Simulation summary

* orthorhombic Sr2GeSbTe5 [#36]: r2SCAN+rVV10 worst-axis ρ_0λ 611 ×10⁻¹⁶ Ω m²
* cubic Ni2PdSn [#225]: DFT-r2SCAN Bader volume averaged over Ni sites 11.7 Å3, Bader volume averaged over Pd sites 15.8 Å3, Bader volume averaged over Sn sites 15.8 Å3
* hexagonal Ca2Pd6As3 [#189]: DFT-r2SCAN minimum palladium–arsenic bond distance d_min 2.46 Å, minimum calcium–palladium bond distance d_min 2.99 Å
* tetragonal EuYb2SbBr3 [#123]: r2SCAN+rVV10 formation enthalpy -1.85 eV per atom
* tetragonal Ba2CaCu2ZnO6 [#123]: r2SCAN+U convex hull distance ΔE_hull 59 meV/atom, calculated density 5.38 g/cc
* wurtz-stannite Cu2FeSiS4: DFT-r2SCAN main component V_zz of the EFG tensor at Si 0.22 ×10²¹ V/m², quadrupole asymmetry parameter for silicon 0.32
* hexagonal NaMo3Se3 [#176]: DFT-r2SCAN B/G ratio 2.00, longitudinal speed of sound 3.33 km/s, shear sound velocity 1.82 km/s, average sound velocity 2.03 km/s, Debye temperature 218 K, κ_ph,min 0.50 W/(m K)
* monoclinic iron(III) oxyfluoride [#14]: r2SCAN+U m_e* (DOS) 7.6 m_e, effective density of states at the conduction band edge at 300 K 5.2e+20 cm⁻³, energy of the next same-spin conduction band above the lowest conduction band 0.07 eV, hole effective mass 2.4 m_e, density of states effective mass of holes 4.1 m_e, effective density of states in the valence band at 300 K 2.1e+20 cm⁻³
* orthorhombic Pd3Ag2Ga [#65]: DFT-r2SCAN unscreened Drude plasma energy 5.57 eV, lowest bare plasma energy over all polarisations 4.82 eV, plasmonic FOM (−Re ε/Im ε) at 633 nm 0.54, solar absorptance of an opaque sample 34 %, luminous transmittance T_lum for a 10 nm thin film 31 %, energy width ΔE of the hyperbolic window 0.00 eV
* orthorhombic CaRu2B6 [#71]: DFT-r2SCAN mean ε2 over 800–2500 nm (interband only, no Drude term) 36
* orthorhombic Zn2MnN3 [#36]: DFT-r2SCAN antiferromagnetic ordering temperature 63 K, T_MF 234 K, paramagnetic Curie temperature θ_p 190 K
* monoclinic CuAg5 [#12]: DFT-r2SCAN electronic density of states at the Fermi level N(E_F) 0.27 per eV per atom
* rhombohedral MgZrN2 [#166]: GW (G₀W₀@r2SCAN) calculated energy gap 2.14 eV
* tetragonal CoCuGa2 [#123]: DFT-r2SCAN ε_2^inter(0.5 eV) 52, ε_2^inter(0.75 eV) 26, ε_2^inter(1 eV) 25, ε_2^inter(1.25 eV) 28, ε_2^inter(1.5 eV) 22, ε_2^inter(2 eV) 18
* monoclinic Sn4SbSeS2 [#10]: r2SCAN+rVV10 D(E_F) with spin-orbit interaction 0.34 per eV per atom
* tetragonal ScTiCo2 [#123]: DFT-r2SCAN normalized volume derivative of the magnetic moment, (V/M)(dM/dV) 1.91, bulk modulus of elasticity 129 GPa